Compound & Theory & Remark & Result \\
\hline
individual Ir atom on the (100) surface of W & DFT-PBEsol & the same calculation in r2SCAN+rVV10 missed its lab check on barriers & hopping diffusion barrier in the easiest direction 1.551 eV; hopping diffusion barrier in the second easiest direction 1.637 eV; barrier for exchange with a surface atom 1.480 eV \\
isolated Ir_ad on pseudomorphic Ir_2ML/Ru(0001) & RPBE & not checked against measurements; the added element's arrangement is assumed & hopping diffusion barrier in the easiest direction 0.439 eV \\
individual Cu ad-atom on Cu(100) whose topmost layer has one in four atoms replaced by Ni & r²SCAN+rVV10 & not checked against measurements; the added element's arrangement is assumed & hopping diffusion barrier in the easiest direction 0.733 eV; barrier for exchange with a surface atom 0.872 eV \\
a single Ru adatom on Mo(110) with Zn in a quarter of its top layer & DFT-PBEsol & not checked against measurements; the added element's arrangement is assumed & hopping diffusion barrier in the easiest direction 1.225 eV; barrier for exchange with a surface atom 0.909 eV \\
isolated Mo adatom on Co(0001) whose top layer contains Mn at a fraction of 1/4 & r²SCAN+rVV10 & not checked against measurements; the added element's arrangement is assumed & hopping diffusion barrier in the easiest direction 0.636 eV \\